Simulation summary

Crystal	Symmetry	Case	Method	Result
Co2Mn9Pt	P-3m1	-	PET-OMat-S (machine-learned potential)	bulk modulus K 127 GPa
AgAuSn8	C222	-1% biaxial strain in the (100) plane	r2SCAN+SOC	computed band-gap energy 0.0 eV